Relaxed structures from a DFT study of these cases:
- an O vacancy with added H near the interface of amorphous HfO2 on monolayer MoS2
- an O vacancy near the interface of amorphous HfO2 on monolayer MoS2

They can include metastable forms and reference structures, such as a clean host or a free molecule. Learned potentials proposed many of the starting structures, and made any amorphous part.

A periodic cell (H9Hf46Mo16O95S32, charge +1), relaxed in r2SCAN+rVV10:
198
Lattice="12.6898 0 0 0 10.9897 0 0 0 19.6023" pbc="T T T"
S 2.07 1.716 1.347
S 0.468 9.964 1.344
S 11.551 1.688 1.371
S 0.485 4.441 1.378
S 2.066 7.202 1.443
S 11.551 7.176 1.401
S 3.666 9.989 1.444
S 9.944 9.953 1.418
S 5.208 1.713 1.486
S 8.34 1.717 1.484
S 9.95 4.437 1.457
S 3.629 4.482 1.474
S 6.779 4.477 1.527
S 8.336 7.193 1.522
S 6.781 9.973 1.524
S 5.21 7.251 1.573
Mo 0.499 0.813 2.874
Mo 2.034 3.487 2.93
Mo 11.578 9.041 2.927
Mo 3.565 0.833 2.968
Mo 9.983 0.793 2.973
Mo 8.382 3.541 3.045
Mo 11.588 3.517 2.952
Mo 0.464 6.275 2.962
Mo 9.977 6.281 2.998
Mo 8.386 9.042 3.041
Mo 2.039 9.072 2.958
Mo 6.788 0.804 3.076
Mo 5.183 3.538 3.054
Mo 3.605 6.302 3.059
Mo 6.779 6.295 3.105
Mo 5.196 9.074 3.086
S 11.649 1.693 4.485
S 0.48 4.394 4.502
S 11.581 7.215 4.488
S 10.034 9.944 4.513
S 0.483 10.023 4.472
S 5.121 1.71 4.589
S 8.43 1.708 4.597
S 3.548 4.409 4.572
S 6.786 4.436 4.628
S 10.023 4.443 4.554
S 1.993 7.243 4.553
S 8.419 7.205 4.61
S 3.535 10.037 4.562
S 6.806 9.962 4.635
S 5.17 7.225 4.651
S 2.085 1.813 6.474
H 3.308 2.39 6.529
H 8.489 10.04 6.712
H 11.002 7.354 7.042
H 8.758 3.312 7.166
O 11.702 10.579 7.249
H 6.1 5.346 7.348
O 8.926 10.62 7.341
O 11.884 7.42 7.427
Hf 10.457 1.065 7.521
O 11.777 2.478 7.496
O 6.49 6.215 7.534
O 3.406 6.545 7.558
O 5.056 3.741 7.734
O 1.33 4.654 7.67
O 8.695 2.717 7.932
O 4.065 9.665 7.902
O 1.689 9.641 8.014
Hf 3.359 4.68 8.223
O 4.882 0.977 8.272
Hf 2.873 0.321 8.407
O 10.819 4.876 8.411
Hf 12.417 9.208 8.423
Hf 0.702 2.829 8.537
O 7.316 8.872 8.492
Hf 12.549 5.772 8.601
Hf 6.339 2.497 8.656
Hf 3.036 8.066 8.69
Hf 5.747 10.102 8.892
O 1.069 7.411 9.099
O 7.239 0.58 9.233
O 0.895 0.99 9.264
Hf 6.96 6.926 9.263
O 10.23 0.615 9.409
O 8.878 6.317 9.437
O 10.474 8.753 9.423
Hf 8.863 9.943 9.411
O 2.728 3.044 9.456
O 7.212 4.305 9.547
Hf 9.363 4.288 9.64
O 5.053 7.933 9.605
O 0.415 4.178 10.021
O 3.412 5.465 10.093
O 2.949 0.021 10.367
O 0.203 9.609 10.369
O 5.697 2.442 10.518
O 11.946 6.452 10.473
O 10.918 3.095 10.601
O 2.831 8.142 10.832
O 5.56 10.467 10.816
O 8.207 8.444 10.856
O 8.335 2.565 10.99
Hf 9.967 7.253 10.963
O 6.289 6.126 11.103
Hf 0.936 0.389 11.215
Hf 0.639 7.835 11.215
Hf 10.085 1.465 11.319
O 8.642 10.843 11.302
Hf 6.872 0.981 11.433
Hf 2.619 3.9 11.386
O 10.003 5.236 11.409
Hf 4.384 6.779 11.363
Hf 6.588 4.074 11.552
Hf 11.937 4.607 11.721
Hf 3.817 10.022 11.908
O 1.279 5.384 11.982
O 1.548 2.2 12.055
O 11.399 8.176 12.14
O 11.818 0.652 12.192
O 4.593 4.288 12.187
O 5.053 8.457 12.478
O 1.83 10.131 12.505
Hf 8.021 9.207 12.775
O 6.596 2.367 13.021
O 7.951 4.594 13.025
O 9.048 7.304 12.996
O 4.296 0.476 13.086
O 1.245 7.793 13.076
O 3.517 6.49 13.22
O 6.917 10.81 13.19
O 9.582 1.609 13.288
O 12.081 3.464 13.385
O 9.72 9.746 13.527
O 2.553 3.922 13.631
O 11.94 6.034 13.635
Hf 1.563 5.981 14.02
Hf 10.825 7.86 14.078
Hf 10.949 0.271 14.157
Hf 1.107 2.497 14.151
O 5.791 5.87 14.19
Hf 8.311 2.94 14.273
Hf 4.399 4.394 14.441
Hf 7.831 6.196 14.4
Hf 4.836 7.689 14.365
O 6.979 8.232 14.414
Hf 1.374 9.359 14.417
Hf 5.665 0.786 14.469
O 12.023 9.504 14.565
O 1.488 0.451 14.668
O 3.34 9.014 14.837
O 4.557 2.42 15.106
O 9.77 6.083 15.142
Hf 11.336 4.688 15.199
O 0.709 4.465 15.325
O 12.228 1.671 15.357
O 1.149 7.439 15.407
O 7.309 1.697 15.507
O 9.959 3.181 15.464
O 7.588 4.44 15.507
O 3.172 5.668 15.508
O 5.492 10.183 15.669
O 9.963 0.454 15.827
O 9.703 8.629 15.883
O 2.047 2.512 16.102
O 11.762 6.471 16.411
O 5.024 7.696 16.39
O 7.628 6.838 16.488
O 5.065 4.405 16.584
Hf 6.875 8.801 16.631
Hf 1.068 0.634 16.725
O 1.426 9.588 16.654
Hf 3.685 9.424 16.864
Hf 11.014 1.998 17.054
Hf 4.017 2.384 17.081
Hf 9.942 7.035 17.111
O 11.612 4.001 17.176
O 7.867 10.447 17.151
O 3.133 0.444 17.289
Hf 1.008 3.901 17.307
Hf 6.98 4.972 17.334
Hf 0.6 7.646 17.27
O 11.864 0.036 17.416
Hf 10.048 10.101 17.388
Hf 7.551 1.467 17.472
Hf 3.576 5.894 17.463
O 2.848 7.827 17.81
O 5.601 1.481 17.858
O 1.396 5.843 17.87
O 11.381 8.388 17.937
O 0.339 2.125 18.018
O 7.639 3.342 18.128
O 3.022 3.902 18.061
O 9.544 1.174 18.206
O 8.937 5.59 18.238
O 5.441 9.356 18.169
O 8.724 8.448 18.261
O 5.431 5.939 18.527
H 5.636 10.225 18.551
H 9.332 4.817 18.661
H 5.575 6.681 19.134
H 8.591 8.19 19.183

A periodic cell (H9Hf46Mo16O95S32, charge +2, net moment 1 μB), relaxed in r2SCAN+rVV10:
198
Lattice="12.6898 0 0 0 10.9897 0 0 0 19.6023" pbc="T T T"
S 7.837 1.317 1.48
S 0.015 4.011 1.545
S 9.502 4.017 1.51
S 7.875 6.789 1.519
S 11.102 6.761 1.485
S 0.038 9.544 1.518
S 9.51 9.542 1.508
S 1.609 1.308 1.579
S 4.711 1.314 1.601
S 11.111 1.253 1.558
S 3.152 4.043 1.63
S 6.28 4.053 1.566
S 1.596 6.78 1.562
S 4.706 6.821 1.629
S 3.178 9.562 1.587
S 6.3 9.559 1.578
Mo 9.392 0.401 3.043
Mo 9.49 5.868 3.045
Mo 11.126 8.599 3.031
Mo 0.058 0.361 3.12
Mo 6.324 0.403 3.128
Mo 7.898 3.129 3.072
Mo 11.085 3.123 3.081
Mo 6.322 5.883 3.124
Mo 12.673 5.856 3.08
Mo 1.584 8.613 3.109
Mo 7.906 8.62 3.075
Mo 3.148 0.392 3.169
Mo 1.566 3.117 3.167
Mo 4.737 3.135 3.171
Mo 3.149 5.877 3.169
Mo 4.743 8.643 3.16
S 11.024 1.256 4.59
S 9.495 4.049 4.619
S 7.94 6.799 4.634
S 11.062 6.782 4.582
S 9.532 9.515 4.561
S 12.677 9.498 4.625
S 4.747 1.297 4.717
S 7.908 1.336 4.671
S 12.635 4.05 4.661
S 3.151 4.051 4.746
S 6.362 4.054 4.679
S 1.536 6.785 4.679
S 4.757 6.8 4.705
S 3.143 9.525 4.704
S 6.361 9.547 4.69
S 1.573 1.295 4.758
H 11.503 7.323 6.687
H 8.72 9.914 6.65
H 8.834 3.445 7.031
O 11.673 2.534 7.244
O 11.742 10.642 7.202
Hf 10.427 1.065 7.27
H 6.15 5.516 7.288
O 8.914 10.608 7.293
O 12.19 7.468 7.362
O 6.585 6.353 7.506
O 3.289 6.607 7.59
O 8.74 2.909 7.841
O 5.155 3.944 7.78
O 1.371 4.408 7.856
O 4.163 9.871 7.909
O 1.79 9.887 7.985
O 4.968 1.205 8.207
Hf 3.412 4.758 8.236
Hf 2.956 0.555 8.4
Hf 12.541 9.325 8.358
O 11.277 4.841 8.537
O 7.4 8.974 8.531
Hf 6.531 2.712 8.558
Hf 0.202 5.967 8.618
Hf 3.184 8.241 8.674
Hf 0.019 3.031 8.791
Hf 5.902 10.33 8.765
O 1.226 7.657 9.145
O 7.361 0.773 9.152
O 1.057 1.366 9.168
Hf 7.092 7.017 9.234
O 10.295 0.734 9.265
O 9.084 6.387 9.344
O 10.63 8.829 9.365
Hf 9.018 10.012 9.354
O 7.359 4.487 9.52
O 5.128 7.936 9.523
O 3.234 2.989 9.64
Hf 9.505 4.387 9.599
H 4.141 2.682 9.863
O 3.469 5.56 10.102
O 3.054 0.151 10.275
O 0.813 4.299 10.265
O 0.311 9.842 10.288
O 5.866 2.604 10.439
O 11.267 3.076 10.373
O 12.157 6.601 10.457
O 5.663 10.617 10.695
O 2.983 8.321 10.812
O 8.401 8.527 10.819
O 8.585 2.751 10.857
Hf 10.141 7.338 10.919
O 6.432 6.278 11.094
Hf 1.07 0.582 11.164
Hf 10.228 1.538 11.205
Hf 0.766 8.095 11.232
O 8.775 10.967 11.214
Hf 7.007 1.102 11.346
O 10.209 5.27 11.326
Hf 4.507 6.892 11.334
Hf 2.687 4.084 11.501
Hf 6.719 4.232 11.539
Hf 12.166 4.812 11.794
Hf 3.956 10.152 11.85
O 11.955 0.79 12.111
O 1.728 2.311 12.1
O 1.437 5.629 12.089
O 11.528 8.34 12.085
O 4.753 4.46 12.177
O 5.198 8.609 12.411
O 1.941 10.295 12.43
Hf 8.17 9.32 12.73
O 6.783 2.489 12.918
O 4.451 0.624 12.997
O 8.101 4.731 12.978
O 9.225 7.411 12.951
O 1.383 7.978 13.084
O 7.04 10.926 13.083
O 9.717 1.752 13.174
O 3.674 6.661 13.227
O 12.249 3.588 13.361
O 9.849 9.893 13.483
O 2.712 4.082 13.639
O 12.054 6.177 13.602
Hf 11.077 0.447 14.108
Hf 1.735 6.18 14.077
Hf 10.961 8.026 14.057
Hf 1.274 2.629 14.175
Hf 8.466 3.069 14.234
O 5.946 6.04 14.178
Hf 5.013 7.88 14.331
Hf 5.816 0.917 14.409
Hf 7.994 6.332 14.375
O 7.158 8.371 14.365
Hf 1.51 9.536 14.414
Hf 4.564 4.569 14.464
O 12.161 9.694 14.485
O 1.678 0.602 14.661
O 3.47 9.147 14.802
O 4.719 2.558 15.067
O 9.929 6.23 15.131
Hf 11.479 4.832 15.205
O 12.383 1.795 15.325
O 0.854 4.619 15.314
O 7.451 1.822 15.449
O 10.118 3.305 15.4
O 1.22 7.622 15.412
O 7.733 4.571 15.457
O 3.314 5.824 15.526
O 5.639 10.296 15.572
O 10.106 0.598 15.775
O 9.906 8.756 15.838
O 2.198 2.662 16.098
O 7.788 6.975 16.447
O 5.166 7.846 16.359
O 11.911 6.568 16.46
O 5.221 4.552 16.551
Hf 7.01 8.931 16.626
O 1.565 9.733 16.646
Hf 1.222 0.776 16.728
Hf 3.816 9.556 16.84
Hf 11.161 2.118 17.035
Hf 4.178 2.521 17.058
Hf 10.093 7.166 17.114
O 8.018 10.579 17.059
O 11.755 4.11 17.15
O 3.289 0.584 17.256
Hf 1.156 4.042 17.305
Hf 7.154 5.108 17.306
Hf 0.733 7.782 17.302
Hf 10.189 10.236 17.34
O 12.005 0.166 17.372
Hf 7.693 1.592 17.443
Hf 3.734 6.035 17.482
O 5.75 1.611 17.833
O 2.982 7.964 17.791
O 1.546 5.974 17.869
O 11.511 8.525 17.938
O 0.482 2.255 18
O 3.186 4.045 18.039
O 7.806 3.465 18.064
O 5.567 9.547 18.11
O 9.681 1.283 18.162
O 9.099 5.698 18.202
O 8.832 8.578 18.206
O 5.627 6.077 18.487
H 5.737 10.414 18.51
H 9.472 4.95 18.686
H 5.775 6.678 19.229
H 8.744 8.488 19.164

A periodic cell (H9Hf46Mo16O95S32, charge +2, net moment 1 μB), relaxed in r2SCAN+rVV10:
198
Lattice="12.6898 0 0 0 10.9897 0 0 0 19.6023" pbc="T T T"
S 11.519 1.665 1.411
S 0.46 4.428 1.437
S 11.518 7.157 1.428
S 0.43 9.948 1.394
S 9.912 9.931 1.441
S 2.032 1.703 1.505
S 5.16 1.686 1.532
S 8.305 1.692 1.496
S 6.729 4.445 1.547
S 9.925 4.408 1.479
S 3.582 4.466 1.528
S 2.028 7.196 1.488
S 8.3 7.165 1.529
S 6.741 9.946 1.541
S 3.631 9.977 1.499
S 5.168 7.228 1.592
Mo 0.414 0.767 2.953
Mo 9.937 0.77 3.001
Mo 1.996 3.525 3.031
Mo 11.554 3.496 2.996
Mo 0.419 6.267 3.008
Mo 9.936 6.257 3.016
Mo 11.538 9.014 2.964
Mo 2.004 9.06 3.012
Mo 3.575 0.786 3.067
Mo 6.761 0.78 3.099
Mo 5.145 3.516 3.099
Mo 8.344 3.516 3.059
Mo 3.578 6.295 3.103
Mo 6.744 6.271 3.119
Mo 5.167 9.041 3.12
Mo 8.349 9.013 3.055
S 11.568 1.669 4.533
S 11.521 7.194 4.52
S 9.982 9.916 4.536
S 0.421 9.973 4.53
S 5.144 1.685 4.641
S 8.389 1.69 4.614
S 0.417 4.417 4.565
S 3.539 4.436 4.631
S 9.974 4.423 4.58
S 1.957 7.231 4.6
S 8.379 7.179 4.625
S 3.533 9.977 4.623
S 6.761 4.419 4.652
S 5.157 7.201 4.683
S 6.785 9.934 4.656
S 2.087 1.793 6.351
H 3.305 2.378 6.432
H 8.507 10.05 6.723
H 10.945 7.355 7.123
H 8.797 3.331 7.167
O 11.698 10.591 7.222
O 8.931 10.652 7.338
H 6.118 5.351 7.362
O 11.862 7.429 7.417
Hf 10.465 1.085 7.539
O 11.793 2.494 7.46
O 6.503 6.227 7.521
O 3.412 6.565 7.544
O 1.346 4.664 7.639
O 5.07 3.756 7.71
O 8.725 2.724 7.922
O 4.07 9.691 7.881
O 1.692 9.666 7.98
Hf 3.378 4.696 8.21
O 4.886 0.997 8.252
Hf 2.88 0.347 8.393
O 10.825 4.894 8.392
Hf 12.42 9.222 8.4
Hf 0.712 2.854 8.513
O 7.325 8.891 8.479
Hf 12.558 5.786 8.589
Hf 6.349 2.511 8.652
Hf 3.039 8.094 8.669
Hf 5.753 10.119 8.88
O 1.071 7.435 9.067
O 7.245 0.597 9.225
O 0.909 1.007 9.227
Hf 6.971 6.945 9.255
O 10.254 0.616 9.419
O 2.734 3.029 9.396
O 8.886 6.33 9.427
O 10.479 8.76 9.406
Hf 8.872 9.954 9.41
O 7.226 4.308 9.533
Hf 9.376 4.301 9.631
O 5.058 7.952 9.585
O 0.406 4.182 9.985
O 3.432 5.445 10.087
O 2.956 0.017 10.339
O 0.203 9.629 10.34
O 5.701 2.454 10.509
O 11.968 6.461 10.463
O 10.924 3.103 10.59
O 2.833 8.146 10.805
O 8.216 8.452 10.846
O 5.563 10.481 10.803
O 8.341 2.574 10.989
Hf 9.98 7.262 10.954
O 6.29 6.132 11.084
Hf 0.938 0.4 11.189
Hf 0.645 7.862 11.195
Hf 10.092 1.477 11.322
Hf 4.387 6.796 11.341
O 8.648 10.854 11.296
Hf 6.878 0.99 11.428
Hf 2.656 3.885 11.386
O 10.019 5.247 11.395
Hf 6.605 4.083 11.545
Hf 11.952 4.609 11.711
Hf 3.826 10.035 11.899
O 1.566 2.201 12.031
O 1.302 5.349 11.967
O 11.41 8.189 12.128
O 11.831 0.66 12.184
O 4.613 4.274 12.188
O 5.053 8.465 12.464
O 1.827 10.133 12.476
Hf 8.035 9.214 12.768
O 6.607 2.372 13.017
O 7.965 4.599 13.02
O 9.061 7.31 12.986
O 4.301 0.49 13.073
O 1.258 7.787 13.052
O 3.53 6.488 13.198
O 6.921 10.811 13.178
O 9.592 1.612 13.289
O 12.092 3.458 13.37
O 9.732 9.751 13.523
O 2.575 3.91 13.619
O 11.952 6.031 13.61
Hf 1.581 5.977 14
Hf 1.121 2.493 14.139
Hf 10.839 7.86 14.068
Hf 10.964 0.272 14.151
O 5.804 5.869 14.184
Hf 8.322 2.943 14.27
Hf 4.845 7.685 14.349
Hf 4.418 4.386 14.434
Hf 7.844 6.201 14.392
O 6.987 8.237 14.402
Hf 1.387 9.357 14.396
Hf 5.676 0.791 14.46
O 12.037 9.503 14.558
O 1.501 0.45 14.654
O 3.356 9.022 14.816
O 4.575 2.421 15.111
O 9.782 6.084 15.131
Hf 11.35 4.689 15.181
O 0.723 4.463 15.305
O 12.244 1.672 15.353
O 1.174 7.437 15.386
O 7.318 1.7 15.505
O 9.972 3.183 15.46
O 7.601 4.445 15.505
O 3.188 5.664 15.493
O 5.504 10.195 15.669
O 9.978 0.457 15.823
O 9.717 8.633 15.878
O 2.063 2.51 16.092
O 11.778 6.481 16.381
O 5.033 7.7 16.375
O 7.64 6.847 16.483
O 5.079 4.408 16.59
Hf 6.884 8.811 16.614
O 1.441 9.587 16.637
Hf 1.081 0.634 16.714
Hf 3.694 9.424 16.848
Hf 11.027 2.003 17.046
Hf 4.032 2.381 17.084
Hf 9.959 7.035 17.101
O 11.629 4.007 17.164
Hf 0.616 7.645 17.248
O 7.879 10.449 17.158
O 3.144 0.444 17.29
Hf 1.024 3.9 17.288
Hf 6.991 4.98 17.327
O 11.879 0.038 17.415
Hf 3.589 5.894 17.449
Hf 10.064 10.102 17.377
Hf 7.563 1.474 17.469
O 2.862 7.828 17.805
O 5.616 1.485 17.879
O 1.408 5.842 17.86
O 11.404 8.38 17.934
O 0.357 2.129 18.016
O 7.646 3.351 18.133
O 3.035 3.901 18.064
O 9.558 1.184 18.206
O 8.956 5.593 18.238
O 5.45 9.352 18.165
O 8.752 8.449 18.263
O 5.443 5.97 18.53
H 5.647 10.231 18.528
H 9.347 4.797 18.618
H 5.597 6.787 19.023
H 8.622 8.189 19.184

A periodic cell (H9Hf46Mo16O95S32, charge +3), relaxed in r2SCAN+rVV10:
198
Lattice="12.6898 0 0 0 10.9897 0 0 0 19.6023" pbc="T T T"
S 4.483 1.465 1.544
S 7.646 1.458 1.49
S 10.867 1.464 1.519
S 6.062 4.191 1.517
S 9.266 4.178 1.499
S 12.457 4.185 1.51
S 7.651 6.942 1.474
S 10.855 6.931 1.451
S 1.35 6.95 1.5
S 4.476 6.962 1.54
S 2.934 9.72 1.516
S 6.066 9.719 1.529
S 9.262 9.725 1.472
S 12.467 9.723 1.468
S 1.345 1.46 1.552
S 2.911 4.198 1.567
Mo 9.243 0.547 3.035
Mo 9.251 6.034 3.018
Mo 12.439 6.037 3.038
Mo 1.34 8.783 3.048
Mo 7.666 8.776 3.028
Mo 10.869 8.777 2.991
Mo 2.919 0.536 3.109
Mo 6.082 0.545 3.087
Mo 12.437 0.529 3.08
Mo 1.329 3.291 3.115
Mo 4.501 3.288 3.111
Mo 7.669 3.287 3.054
Mo 10.851 3.298 3.072
Mo 2.914 6.039 3.098
Mo 6.085 6.035 3.061
Mo 4.503 8.788 3.088
S 10.826 6.953 4.549
S 9.274 9.664 4.529
S 10.797 1.442 4.603
S 7.676 1.463 4.62
S 6.108 4.215 4.631
S 9.251 4.224 4.607
S 12.419 4.243 4.627
S 1.316 6.96 4.622
S 4.519 6.953 4.639
S 7.684 6.958 4.59
S 2.909 9.677 4.642
S 6.111 9.689 4.635
S 12.434 9.665 4.573
S 1.32 1.442 4.662
S 4.506 1.452 4.667
S 2.922 4.218 4.683
H 0.015 1.934 6.546
H 11.293 7.947 6.621
H 8.958 9.988 6.638
O 12.102 2.432 7.13
H 9.013 3.458 7.114
O 12.052 7.849 7.21
O 11.819 10.757 7.174
O 9.078 10.661 7.324
H 6.237 5.433 7.405
Hf 10.486 1.125 7.46
O 6.729 6.262 7.537
O 3.472 6.592 7.635
O 8.979 2.843 7.869
O 5.251 3.918 7.867
O 4.255 9.884 7.858
O 1.877 9.992 7.946
O 1.3 4.91 8.002
O 2.568 2.728 8.188
Hf 3.459 4.704 8.223
O 5.117 1.16 8.269
Hf 3.053 0.679 8.405
Hf 12.553 6.198 8.353
O 11.327 4.64 8.489
O 7.543 8.916 8.525
Hf 12.665 9.54 8.462
Hf 3.192 8.29 8.556
Hf 6.565 2.631 8.657
Hf 0.543 3.099 8.797
Hf 5.981 10.225 8.795
O 1.159 7.733 8.941
O 7.497 0.68 9.198
O 0.908 1.16 9.31
Hf 7.216 6.946 9.262
O 10.445 0.678 9.361
O 9.222 6.323 9.371
O 10.739 8.811 9.449
Hf 9.097 9.96 9.419
O 5.242 7.986 9.489
O 7.499 4.405 9.586
Hf 9.632 4.293 9.694
O 3.673 5.17 10.175
O 3.18 0.263 10.308
O 12.279 6.427 10.359
O 0.464 9.758 10.444
O 5.984 2.521 10.531
O 11.372 3.071 10.464
O 1.112 3.755 10.569
O 2.993 8.205 10.647
O 5.809 10.538 10.728
O 8.716 2.663 10.919
O 8.476 8.443 10.854
Hf 10.228 7.266 10.97
O 6.43 6.182 11.076
Hf 4.545 6.924 11.216
Hf 0.866 7.925 11.18
Hf 1.196 0.558 11.252
Hf 10.387 1.511 11.291
O 8.919 10.893 11.277
Hf 7.141 1.021 11.4
O 10.341 5.225 11.399
Hf 6.817 4.144 11.611
Hf 2.863 4.002 11.759
Hf 12.304 4.647 11.783
Hf 4.085 10.209 11.875
O 1.524 5.556 12.066
O 11.669 8.161 12.101
O 12.108 0.772 12.227
O 2.07 2.151 12.32
O 4.918 4.142 12.409
O 5.16 8.536 12.417
O 2.141 10.261 12.494
Hf 8.304 9.255 12.77
O 4.653 0.64 12.994
O 6.979 2.392 12.987
O 8.224 4.671 13.016
O 9.339 7.348 12.991
O 1.527 7.92 13.038
O 3.768 6.485 13.082
O 7.169 10.835 13.142
O 9.856 1.686 13.247
O 12.422 3.517 13.405
O 10.004 9.804 13.503
O 12.219 6.102 13.669
O 2.776 4.088 13.8
Hf 1.813 6.128 14.08
Hf 11.098 7.93 14.094
Hf 11.2 0.357 14.17
O 6.064 5.93 14.198
Hf 1.405 2.524 14.277
Hf 8.604 3.017 14.285
Hf 5.032 7.7 14.314
O 7.207 8.293 14.345
Hf 8.098 6.274 14.405
Hf 1.644 9.468 14.411
Hf 5.975 0.887 14.459
Hf 4.7 4.469 14.529
O 12.292 9.6 14.517
O 1.802 0.514 14.753
O 3.595 9.076 14.835
O 4.818 2.47 15.155
O 10.046 6.163 15.154
Hf 11.615 4.777 15.252
O 12.498 1.709 15.392
O 0.979 4.58 15.411
O 1.338 7.572 15.409
O 7.58 1.788 15.521
O 10.257 3.246 15.453
O 7.856 4.515 15.507
O 3.523 5.935 15.478
O 5.75 10.319 15.658
O 10.213 0.531 15.829
O 10 8.701 15.87
O 2.297 2.58 16.185
O 5.297 7.814 16.338
O 12.025 6.534 16.463
O 7.894 6.928 16.458
O 5.325 4.499 16.609
Hf 7.115 8.889 16.582
O 1.679 9.657 16.688
Hf 1.319 0.687 16.806
Hf 3.947 9.502 16.856
Hf 11.267 2.067 17.084
Hf 4.28 2.43 17.139
Hf 10.201 7.108 17.132
O 8.12 10.526 17.13
O 11.855 4.067 17.219
Hf 7.25 5.068 17.336
Hf 0.849 7.735 17.308
O 12.099 0.101 17.448
O 3.387 0.512 17.35
Hf 1.257 3.984 17.374
Hf 10.282 10.174 17.383
Hf 7.793 1.544 17.509
Hf 3.848 5.999 17.482
O 3.12 7.913 17.82
O 5.856 1.553 17.937
O 1.669 5.932 17.889
O 11.629 8.458 17.969
O 0.569 2.195 18.068
O 7.88 3.43 18.128
O 3.301 4.002 18.069
O 5.707 9.423 18.134
O 9.777 1.248 18.217
O 9.195 5.657 18.234
O 8.959 8.507 18.235
O 5.725 6.11 18.507
H 5.898 10.284 18.538
H 9.573 4.876 18.655
H 5.898 6.91 19.018
H 8.81 8.335 19.171
